## amorphous oxide with a metal composition of In:Ga:Zn = 4:1:1, O atom (bonded to 1 In, 2 Ga and 1 Zn at 1.87 to 2.24 Å), defect-free, melt-quenched sample 5
LAK on r2SCAN geometries results
remark: such values missed their lab check; a learned potential made the glass
¹⁷O C_Q: 2.81 MHz

## a-InGaZnO4 (cooling rate 3 K/ps), O atom (bonded to 1 In, 1 Ga and 2 Zn; 3.24 Å from the defect) at an O vacancy (charge +2; the missing O was bonded to 2 In and 1 Ga; nearest metals Ga at 2.3 Å, In at 2.5 Å, Zn at 2.6 Å, In at 2.9 Å and Zn at 3.2 Å)
r2SCAN results
remark: such values missed their lab check; a learned potential made the glass; includes a lasting rearrangement of the glass
¹⁷O C_Q: -2.82 MHz
EFG tensor asymmetry: 0.40

## amorphous In2O3 (a-In2O3), O atom (bonded to 3 In; 3.05 Å from the defect) at an O vacancy holding one H (charge +1; as H on metal; the missing O was bonded to 4 In; nearest metals In at 2.0 Å, In at 2.1 Å, In at 2.2 Å, In at 2.9 Å and In at 3.5 Å)
HSE06 on r2SCAN geometries results
remark: such values missed their lab check; a learned potential made the glass
¹⁷O C_Q: 5.30 MHz

## amorphous gallium zinc oxide with an atomic Ga:Zn ratio of 2:1, O atom (bonded to 2 Ga and 1 Zn; 2.88 Å from the defect) at an O vacancy holding one H (charge +1; as H on metal; the missing O was bonded to 2 Ga and 1 Zn; nearest metals Ga at 1.7 Å, Zn at 2.0 Å, Ga at 2.5 Å, Zn at 2.9 Å and Ga at 3.1 Å)
HSE06 on r2SCAN geometries results
remark: such values missed their lab check; a learned potential made the glass; includes a lasting rearrangement of the glass
¹⁷O C_Q: 6.21 MHz

## amorphous gallium zinc oxide with an atomic Ga:Zn ratio of 5:1, O atom (bonded to 3 Ga; 3.57 Å from the defect) at interstitial H (charge +1; as a hydroxyl; nearest metals Ga at 2.3 Å, Ga at 2.4 Å, Ga at 2.6 Å, Zn at 2.6 Å and Ga at 3.1 Å)
r2SCAN results
remark: such values missed their lab check; a learned potential made the glass
¹⁷O C_Q: 5.99 MHz
EFG tensor asymmetry: 0.13

## amorphous oxide with a metal composition of In:Ga:Zn = 1:3:6, O atom (bonded to 1 Ga and 3 Zn; 3.29 Å from the defect) at interstitial H (charge +1; as a hydroxyl; nearest metals Ga at 2.2 Å, Zn at 2.3 Å, Zn at 2.3 Å, Zn at 2.7 Å and Zn at 2.8 Å)
LAK on r2SCAN geometries results
remark: such values missed their lab check; a learned potential made the glass; includes a lasting rearrangement of the glass
¹⁷O C_Q: 5.20 MHz

## amorphous In-Zn oxide (In:Zn = 5:1), O atom (bonded to 4 In; 3.11 Å from the defect) at interstitial H (charge +1; as a hydroxyl; nearest metals Zn at 2.4 Å, In at 2.6 Å, Zn at 2.7 Å, In at 2.7 Å and In at 2.8 Å)
HSE06 on r2SCAN geometries results
remark: such values missed their lab check; a learned potential made the glass
¹⁷O C_Q: 3.79 MHz

## amorphous indium gallium oxide with an atomic In:Ga ratio of 1:2, O atom (bonded to 2 In and 1 Ga; 3.85 Å from the defect) at an O vacancy holding two H (charge 0; as two H on metals; the missing O was bonded to 1 In and 2 Ga; nearest metals Ga at 2.0 Å, Ga at 2.2 Å, In at 2.3 Å, Ga at 2.8 Å and Ga at 3.5 Å)
LAK on r2SCAN geometries results
remark: such values missed their lab check; a learned potential made the glass
¹⁷O C_Q: 5.34 MHz

## amorphous indium zinc oxide with an atomic In:Zn ratio of 2:1, O atom (bonded to 4 In; 2.74 Å from the defect) at an O vacancy (charge +2; the missing O was bonded to 3 In; nearest metals In at 2.0 Å, In at 2.5 Å, In at 3.4 Å, In at 3.5 Å and In at 3.7 Å)
LAK on r2SCAN geometries results
remark: such values missed their lab check; a learned potential made the glass
¹⁷O C_Q: 1.61 MHz

## amorphous Ga2O3 (a-Ga2O3), O atom (bonded to 3 Ga; 2.83 Å from the defect) at an O vacancy (charge 0; the missing O was bonded to 3 Ga; nearest metals Ga at 1.4 Å, Ga at 1.7 Å, Ga at 2.5 Å, Ga at 3.3 Å and Ga at 3.4 Å)
r2SCAN results
remark: such values missed their lab check; a learned potential made the glass
¹⁷O C_Q: 6.66 MHz
EFG tensor asymmetry: 0.36

## amorphous oxide with a metal composition of In:Ga:Zn = 1:4:1, O atom (bonded to 3 Ga at 1.85 to 1.86 Å), defect-free, melt-quenched sample 6
r2SCAN with semicore states results
remark: such values missed their lab check; a learned potential made the glass
¹⁷O C_Q: 5.10 MHz

## amorphous oxide with a metal composition of In:Ga:Zn = 3:2:1, O atom (bonded to 4 In; 3.61 Å from the defect) at interstitial H (charge -1; as a hydroxyl; nearest metals Ga at 2.5 Å, In at 2.6 Å, Zn at 2.6 Å, Zn at 3.0 Å and In at 3.1 Å)
HSE06 on r2SCAN geometries results
remark: such values missed their lab check; a learned potential made the glass; it may ionize in a larger cell; metals trap two of the electrons, and in HSE06 such forms are almost never as stable as charge +1; includes a lasting rearrangement of the glass
¹⁷O C_Q: -1.46 MHz

## amorphous oxide with a metal composition of In:Ga:Zn = 2:3:1, O atom (bonded to 1 In and 2 Ga; to 2 In and 2 Ga without the defect; 2.67 Å from the defect) at interstitial H (charge +1; as a hydroxyl; nearest metals Ga at 2.5 Å, In at 2.6 Å, Zn at 2.7 Å, In at 2.8 Å and Ga at 2.8 Å)
LAK on r2SCAN geometries results
remark: such values missed their lab check; a learned potential made the glass
¹⁷O C_Q: 4.73 MHz

## amorphous gallium zinc oxide with an atomic Ga:Zn ratio of 1:1, O atom (bonded to 1 Ga and 2 Zn; 3.78 Å from the defect) at an O vacancy (charge 0; the missing O was bonded to 2 Ga and 1 Zn; nearest metals Zn at 1.5 Å, Ga at 1.6 Å, Ga at 2.5 Å, Zn at 3.0 Å and Ga at 3.3 Å)
LAK on r2SCAN geometries results
remark: such values missed their lab check; a learned potential made the glass
¹⁷O C_Q: 4.53 MHz

## amorphous oxide with a metal composition of In:Ga:Zn = 10:1:1, O atom (neighbours Ga at 1.88 Å (which has 4 O), In at 2.17 Å (5 O), Zn at 2.25 Å (4 O), In at 2.33 Å (6 O); 2.38 Å from the defect) at an O vacancy holding one H (charge +1; as H on metal; the missing O was bonded to 2 Ga and 1 Zn; nearest metals Ga at 1.8 Å, Zn at 1.9 Å, Ga at 2.8 Å, Ga at 3.2 Å and In at 3.5 Å)
r2SCAN results
remark: such values missed their lab check; a learned potential made the glass
¹⁷O C_Q: 2.09 MHz
EFG tensor asymmetry: 0.74

## amorphous In-Ga oxide (In:Ga = 3:1), O atom (bonded to 4 In; 3.24 Å from the defect) at an O vacancy holding one H (charge -1; as H on metal; the missing O was bonded to 4 In; nearest metals In at 2.0 Å, In at 2.3 Å, In at 2.3 Å, In at 2.3 Å and In at 3.6 Å)
LAK on r2SCAN geometries results
remark: such values missed their lab check; a learned potential made the glass; it may ionize in a larger cell; metals trap two of the electrons, and in HSE06 such forms are almost never as stable as charge +1
¹⁷O C_Q: -2.04 MHz

## amorphous Ga-Zn oxide (Ga:Zn = 1:5), O atom (bonded to 1 Ga and 3 Zn; 2.80 Å from the defect) at an O vacancy holding one H (charge +1; as H on metal; the missing O was bonded to 1 Ga and 3 Zn; nearest metals Ga at 1.7 Å, Zn at 2.0 Å, Zn at 2.3 Å, Zn at 2.4 Å and Zn at 3.4 Å)
LAK on r2SCAN geometries results
remark: such values missed their lab check; a learned potential made the glass
¹⁷O C_Q: 1.70 MHz

## amorphous indium gallium oxide with an atomic In:Ga ratio of 1:1, O atom (bonded to 1 In and 2 Ga; 1.81 Å from the defect) at an O vacancy (charge 0; the missing O was bonded to 1 In and 2 Ga; nearest metals Ga at 1.4 Å, In at 1.9 Å, Ga at 2.2 Å, In at 3.6 Å and Ga at 3.7 Å)
r2SCAN results
remark: such values missed their lab check; a learned potential made the glass
¹⁷O C_Q: 4.90 MHz
EFG tensor asymmetry: 0.57

## amorphous oxide with a metal composition of In:Ga:Zn = 1:2:1, O atom (bonded to 2 Ga and 2 Zn; 3.38 Å from the defect) at an O vacancy holding two H (charge +2; as one H on metal and a hydroxyl; the missing O was bonded to 2 Ga and 1 Zn; nearest metals Ga at 1.7 Å, Zn at 2.1 Å, Ga at 2.9 Å, Ga at 3.1 Å and Zn at 3.3 Å)
LAK on r2SCAN geometries results
remark: such values missed their lab check; a learned potential made the glass; includes a lasting rearrangement of the glass
¹⁷O C_Q: 2.07 MHz

## amorphous indium gallium oxide with an atomic In:Ga ratio of 2:1, O atom (bonded to 3 In and 1 Ga; 3.28 Å from the defect) at an O vacancy with one H 2.6 Å away (charge -1; as H on metal; the missing O was bonded to 2 In and 1 Ga; the metals nearest to the vacant site are In at 1.4 Å, In at 1.9 Å, Ga at 2.2 Å, In at 3.4 Å and In at 3.4 Å)
LAK on r2SCAN geometries results
remark: such values missed their lab check; a learned potential made the glass; metals trap two of the electrons, and in HSE06 such forms are almost never as stable as charge +1
¹⁷O C_Q: 2.39 MHz

## amorphous indium gallium oxide with an atomic In:Ga ratio of 1:5, O atom (bonded to 3 Ga; 3.61 Å from the defect) at interstitial H (charge -1; as H on metal; nearest metals Ga at 1.6 Å, Ga at 2.3 Å, Ga at 2.4 Å, Ga at 2.9 Å and In at 3.2 Å)
HSE06 on r2SCAN geometries results
remark: such values missed their lab check; a learned potential made the glass; usually not the lowest form at this charge
¹⁷O C_Q: 6.54 MHz

## amorphous indium zinc oxide with an atomic In:Zn ratio of 1:1, O atom (bonded to 2 In and 2 Zn; 3.43 Å from the defect) at an O vacancy (charge +2; the missing O was bonded to 4 In; nearest metals In at 2.3 Å, In at 2.5 Å, In at 2.7 Å, In at 2.8 Å and Zn at 3.1 Å)
HSE06 on r2SCAN geometries results
remark: such values missed their lab check; a learned potential made the glass; includes a lasting rearrangement of the glass
¹⁷O C_Q: 4.49 MHz

## amorphous In-Ga-Zn oxide (In:Ga:Zn = 2:1:3), O atom (bonded to 3 In and 1 Zn; 2.90 Å from the defect) at interstitial H (charge -1; as a hydroxyl; nearest metals Zn at 2.4 Å, Ga at 2.4 Å, In at 2.6 Å, In at 2.8 Å and Zn at 3.0 Å)
r2SCAN results
remark: such values missed their lab check; a learned potential made the glass; metals trap two of the electrons, and in HSE06 such forms are almost never as stable as charge +1
¹⁷O C_Q: 2.80 MHz
EFG tensor asymmetry: 0.57

## amorphous In-Ga-Zn oxide (In:Ga:Zn = 3:1:1), O atom (bonded to 2 In and 1 Ga at 1.82 to 2.13 Å), defect-free, quenched sample 6
LAK on r2SCAN geometries results
remark: such values missed their lab check; a learned potential made the glass
¹⁷O C_Q: 5.52 MHz